Calculated properties

[r²SCAN molecular dynamics] initially adsorbate-free Mo(110) slab with Br added at an areal density of 3.6 nm⁻², recoil ejection of MoBr from the surface, MoBr with its shared ligands kicked outward normal to the surface, its Mo bonded to 10 surface Mo atoms and its Br atoms making 2 bonds to surface Mo, Mo 2.07 Å under the uppermost atom, 0.84 nm², 0 K, one run at 9.744 eV recoil: ΔPE at 16.39 fs = 1.08 eV, ΔPE at 34.19 fs = 2.74 eV, ΔPE at 53.6 fs = 4.09 eV, ΔPE at 75.13 fs = 5.05 eV, ΔPE at 99.18 fs = 5.93 eV, ΔPE at 130.12 fs = 6.86 eV
[DFT-r2SCAN] single O vacancy near where Al2O3 meets the In-terminated (001) face of InP, 0.1 Å into the amorphous Al2O3 from interface 1, the upper cation-terminated (001) face of InP against Al2O3, at a site bonded to 1 Al + 2 In, Fermi level at the VBM of InP, against O2 molecules (remark: one site in one model; includes a wider rearrangement of the stack; not converged with the cell's size; a lower structure may be missing; not checked against measurements): E^f (q = +2) = 4.34 eV
[r²SCAN+rVV10] hydroxylated rutile-phase SnO2(110) bearing 4.7 terminal and 4.7 bridging OH groups per nm², reaction O-ZnEt* + H2O → O-Zn(OH)* + C2H6 (co-reactant's ligand exchange; following O-H* + ZnEt2 → O-ZnEt* + C2H6; the grafted Zn is bonded to one O and one OH of the surface), 1.29 nm² supercell (remark: other bonds change too; sensitive to the slab's thickness): ZPE correction to the reaction energy, separated reactants → separated products = 0.14 eV
[r²SCAN+rVV10] one Ar atom on free-standing monolayer 1H-WSe2 with one Se vacancy in the upper face (remark: r2SCAN+rVV10 missed its lab check on the few such cases measured; new bonds form within the sheet; an electronic state is unsure): energy at the in-pore minimum relative to the free gas = 2.64 eV